DFT results

Crystal	Case	Functional	Remark	Result
amorphous InGaZnO4 of low density (4.75 g/cm³)	In atom (neighbours O at 2.07, 2.09, 2.09, 2.11 and 2.26 Å; nearest metal Ga at 3.34 Å; 2.65 Å from the defect) at interstitial H (charge +1; as a hydroxyl; nearest metals In at 2.5 Å, In at 2.5 Å, Zn at 2.6 Å, In at 2.7 Å and In at 2.7 Å)	HSE06 on r2SCAN geometries	such values missed their lab check, which had only other elements; a learned potential made the glass	¹¹⁵In nuclear quadrupole coupling constant (C_Q) 238 MHz; η (EFG) 0.48
amorphous phase of In-Ga-Zn-O with 4:2:3 cation stoichiometry	In atom (bonded to 5 O; 2.90 Å from the defect) at interstitial H (charge +1; as a hydroxyl; nearest metals Zn at 2.3 Å, Zn at 2.4 Å, Zn at 2.8 Å, In at 2.9 Å and Zn at 2.9 Å)	r²SCAN	such values missed their lab check, which had only other elements; a learned potential made the glass	¹¹⁵In nuclear quadrupole coupling constant (C_Q) -242 MHz; η (EFG) 0.83
In2O3 in the amorphous state	In atom (bonded to 6 O; to 5 O without the defect; 3.14 Å from the defect) at interstitial H (charge -1; as a hydroxyl; nearest metals In at 2.7 Å, In at 2.8 Å, In at 2.9 Å, In at 3.0 Å and In at 3.1 Å)	HSE06 on r2SCAN geometries	such values missed their lab check, which had only other elements; a learned potential made the glass; it may ionize in a larger cell; metals trap two of the electrons, and in HSE06 such forms are almost never as stable as charge +1	¹¹⁵In nuclear quadrupole coupling constant (C_Q) -219 MHz
amorphous In-Ga-Zn oxide (In:Ga:Zn = 3:1:2)	In atom (bonded to 6 O; 2.69 Å from the defect) at interstitial H (charge -1; as a hydroxyl; nearest metals Zn at 2.3 Å, In at 2.4 Å, In at 2.7 Å, In at 2.8 Å and In at 3.0 Å)	r²SCAN	such values missed their lab check, which had only other elements; a learned potential made the glass; metals trap two of the electrons, and in HSE06 such forms are almost never as stable as charge +1; includes a lasting rearrangement of the glass; the sign means little, as η is near 1	¹¹⁵In nuclear quadrupole coupling constant (C_Q) -155 MHz; η (EFG) 0.92